Simulation summary

MnO in R-3m, under biaxial strain of -2.4% in the (0001) plane by PBEsol+U => magnetic moment 0.00 μ_B/atom
Li<sub>2</sub>HgSiS<sub>3</sub>Se in Cm by MACE-MPA-0 (machine-learned potential) => cell volume per atom 22.0 Å^3/atom
Ag<sub>5</sub>Mn<sub>2</sub>Sb in I4/mmm, fixed Pd<sub>5</sub>Mn<sub>2</sub>Sb cell by HSE06 => calculated band gap E<sub>g</sub> 0.00 eV
CaBiF<sub>6</sub> in P3 by r2SCAN (remark: doubtful: it includes the strain energy of another functional's geometry) => energy relative to the R-3 ordering 16.18 meV per atom
V<sub>2</sub>AgO<sub>6</sub> in P-1 by B1WC => magnetic moment 0.11 μ_B/atom
Ba2Pd4As3Sb in P-4m2 by PET-OMat-S (machine-learned potential) => formation energy from the elements -0.74 eV atom⁻¹
Sc<sub>5</sub>Bi<sub>4</sub>S in Immm by PET-MAD-S 1.6 (machine-learned potential) => G<sub>Hill</sub> 39.22 GPa, Young's modulus (Voigt–Reuss–Hill average) 97.33 GPa, Poisson's ratio (Hill) 0.241, aggregate compressional wave velocity V<sub>P</sub> 4.002 km/s, polycrystalline shear wave velocity 2.338 km/s, elastic Debye temperature θ<sub>D</sub> 263.0 K
Lu<sub>5</sub>BiSe<sub>4</sub> in Immm, fixed Sc<sub>5</sub>BiSe<sub>4</sub> cell by PBEsol => bulk modulus 120 GPa
MgZnSiAl<sub>2</sub> in I4mm by PET-OMAD-S (machine-learned potential) => formation energy from the elements -0.01 eV atom⁻¹
Ge<sub>5</sub>C in Fmmm, fixed Si<sub>5</sub>C cell by SG4 => DOS within ~0.4 eV of E<sub>F</sub> 0.161 states/eV per atom
Mg<sub>2</sub>CoAl in P6<sub>3</sub>/mmc by PBEsol => elastic tensor component C<sub>33</sub> 89.81 GPa, elastic tensor component C<sub>44</sub> 48.31 GPa, Poisson's ratio (Hill) 0.292, aggregate compressional wave velocity V<sub>P</sub> 6.107 km/s, polycrystalline shear wave velocity 3.310 km/s, elastic Debye temperature θ<sub>D</sub> 433.0 K
Cd3STe2 in Imm2 by r2SCAN => hole effective mass m<sub>h</sub>* harmonically averaged over directions 0.234 m_e
BaSrAu<sub>2</sub>S<sub>2</sub>F<sub>2</sub> in P4mm by r2SCAN => unit-cell parameter a 4.166 Å, lattice parameter c 9.113 Å, D<sub>calc</sub> 7.572 g/cc, mean distance to the closest neighbouring atom 2.604 Å
C<sub>5</sub>N<sub>4</sub> in R3c, under biaxial strain of +3% in the (11-20) plane, other dimensions fixed by PBEsol+D3(BJ) (remark: doubtful) => hole effective mass m<sub>h</sub>* harmonically averaged over directions 3.559 m_e
Cd<sub>4</sub>HgS<sub>4</sub>Te in Cm by HSE06 => unit-cell parameter a 14.13 Å, b-axis length 4.270 Å, lattice parameter c 10.44 Å, D<sub>calc</sub> 5.504 g/cc, mean distance to the closest neighbouring atom 2.582 Å, β angle of the conventional unit cell 119.7 °
YNi<sub>4</sub>SnAl<sub>2</sub> in R-3m by PBEsol => elastic tensor component C<sub>33</sub> 109.8 GPa, elastic tensor component C<sub>44</sub> 38.18 GPa, Poisson's ratio (Hill) 0.322, aggregate compressional wave velocity V<sub>P</sub> 4.884 km/s, polycrystalline shear wave velocity 2.503 km/s, elastic Debye temperature θ<sub>D</sub> 336.8 K